Calculated properties

Compound; Symmetry; Method; Result
LiAlF4; C2/c; HSE06; calculated least direct gap 9.91 eV
LiICl6; #148; r²SCAN; formation energy -0.63 eV per atom
CuBe; Pm-3m; r²SCAN; "least plasma energy over polarisations 9.73 eV; share of sunlight that a flat surface absorbs 9 %; plasmonic quality −ε1/ε2 at 800 nm 11.25; reflectance at 800 nm 97 %; transmittance of daylight through a film 10 nm thick 58 %"
AgHg2AlSe4; #121; HSE06; calculated band gap 0.98 eV
CuIn; #198; r²SCAN; volume 17.2 Å³ per atom
pyrargyrite (silver thioantimonite); #161; r²SCAN; mean electron effective mass 0.45 electron masses
Na2AuC6; #164; PBE; net magnetic moment 0.00 μB per atom
YCBr; #12; r²SCAN+rVV10, for the best-conducting or the mean polarisation; energy of the lowest plasmon for the best-conducting or the mean polarisation 2.45 eV
TlIClF; #11; rev-vdW-DF2; density 5.45 g/cm³
KNbB2O6; #33; r²SCAN+rVV10; volume 12.8 Å³ per atom
SrCdZnO3; #63; r²SCAN, averaged at 300 K; mean hole mass 1.27 mₑ
KMoO3; #221; r²SCAN; "width of the clear window above the lowest plasmon 1.18 eV; width of the hyperbolic range of photon energy 0.00 eV; chroma C* 77; lightness L* 53; redness a* 68; yellowness b* 35"